Computed values

Within HSE, the point defect Fe_In in rhombohedral InGaZnO4 in R3m (1 in 4) is found to have a substitutional energy of 0.17 eV.

Within N12, the point defect Li_Cd in chalcopyrite CdGeAs2 in I-42d (1 in 8) is found to have a substitutional energy of 0.06 eV.

The point defect C_N (3-fold site) in a sheet of W2N3 (1 in 21) was studied in GGA-PBEsol, where its substitutional energy equals 2.45 eV.

The point defect Si_Ga in tetragonal IrGa4Al in I4/mcm (1 in 16) was studied in GGA-PBEsol, where its substitutional energy equals -0.11 eV.

Within r²SCAN, the point defect Ga_Pb in tetragonal PbSi3 in P-4m2 (1 in 8) is found to have a substitutional energy of -0.75 eV.

Within r2SCAN+rVV10, the point defect Cd_Mg in tetragonal MgHfIr2 in P4/mmm (1 in 8) is found to have a substitutional energy of 1.06 eV.

Within r2SCAN+SOC, the point defect Zn_Ag in rhombohedral AgCu6 in R-3 (1 in 4) (remark: doubtful: it includes the strain energy of another functional's geometry) is found to have a substitutional energy of -0.70 eV.

The point defect Si_C (6-fold site) in orthorhombic Cr3C2 in Cmcm (1 in 12) was studied in MACE-MPA-0 (machine-learned potential), where its substitutional energy equals 3.25 eV.

The point defect Sn_Si (next to 4 Ni and 6 V) in trigonal VNiSi in P3m1 (1 in 12) was studied in GGA-PBEsol, where its substitutional energy equals 1.29 eV.

As substituting for Se (site 4 of 4) in 4H-NbSe2 in P-6m2 (1 in 24) was studied in rev-vdW-DF2, where its substitutional energy equals 1.56 eV.

The point defect Ni_Pt in orthorhombic Mo5RuPtAl in Pmm2 (1 in 4) was studied in SCAN+rVV10 (remark: doubtful: it includes the strain energy of another functional's geometry), where its substitutional energy equals 1.07 eV.

The point defect Au_Zn (12-fold site) in cubic Zr3Zn3N in Fd-3m (1 in 12) was studied in MACE-MPA-0 (machine-learned potential), where its substitutional energy equals -0.52 eV.

Within optPBE-vdW, vanadium at the Ta position (site 3 of 3) in trigonal ZrTa5Al2C4 in P-3m1 (1 in 20) is found to have a substitutional energy of 0.61 eV.

The point defect Sb_Si in alpha-Ti3C2Si (1 in 8) was studied in GGA-PBEsol, where its substitutional energy equals 0.42 eV.

Within vdW-DF2, the point defect Zr_Ca (site 3 of 3) in 5H-CaAlSi (1 in 15) is found to have a substitutional energy of 0.73 eV.

The point defect Sb_S (next to 3 Cu and 1 Ge) in orthorhombic Cu2GeS3 in Imm2 (1 in 15) was studied in MS-PBEl (remark: doubtful: it includes the strain energy of another functional's geometry), where its substitutional energy equals 1.67 eV.

The point defect Ni_Cr in hexagonal Cr2GaN in P63/mmc (1 in 16) was studied in MACE-MPA-0 (machine-learned potential), where its substitutional energy equals 0.48 eV.

Within PET-MAD-S 1.6 (machine-learned potential), the point defect Cd_Mg (13-fold site) in orthorhombic Mg2Si in Pnma (1 in 32) is found to have a substitutional energy of 0.71 eV.

As substituting for S (site 3 of 4) in W2MoVS8 in Imm2 (1 in 16) was studied in optB88-vdW, where its substitutional energy equals 2.42 eV.

Within r2SCAN-L, the point defect Te_Cl in tetragonal Na2H4BO4Cl in P4/nmm (1 in 4) (remark: doubtful: it includes the strain energy of another functional's geometry) is found to have a substitutional energy of 4.19 eV.

Within GGA-PBEsol, the point defect Cl_F (next to 1 Co) in trigonal BiCo2F9 in P321 (1 in 27) (remark: not the ground state) is found to have a substitutional energy of 1.98 eV.

Within MACE-MPA-0 (machine-learned potential), Au substituting for Ir in HfIrCu4 in F-43m (1 in 4) is found to have a substitutional energy of 0.04 eV.

Within GGA-PBEsol, Pd substituting for Rh (next to 5 Rh and 7 Ru) in Ru5Rh7 in P2/m (1 in 14) is found to have a substitutional energy of 0.36 eV.

Within PBEsol+D3(BJ), the point defect Sb_As (6-fold site) in monoclinic As2SSe2 in C2/m (1 in 12) (remark: doubtful: it includes the strain energy of another functional's geometry) is found to have a substitutional energy of -0.05 eV.